Calculated properties

| crystal | symmetry | method | net magnetization [Bohr magnetons per atom] |
|---|---|---|---|
| KMgPuCl6 | P-31c | r²SCAN+rVV10 | 0.56 |
| TiV2 | P63/mmc | DFT-r2SCAN | 0.31 |
| FeIr5 | P2/m | DFT-r2SCAN | 0.00 |
| Tl2Cu3CrF12 | C2/m | r²SCAN+U | 0.06 |
| Nb5CrMn4 | P4/mmm | DFT-r2SCAN | 0.08 |
| Sc3Rh | Pnma | DFT-r2SCAN | 0.00 |
| Mo3FeRh6 | P21/m | DFT-r2SCAN | 0.00 |
| NaIn2VCl6 | Pnnm | r²SCAN+U+rVV10 | 0.00 |
| Rb3CeNb2O8 | P-3m1 | r²SCAN+U | 0.07 |
| Ni(BF4)F | C2/c | r²SCAN+U | 0.00 |
| Cs2LiPa2Se6 | C2/m | r²SCAN+rVV10 | 0.09 |
| CeNiBr6 | P-31m | r²SCAN+U+rVV10 | 0.00 |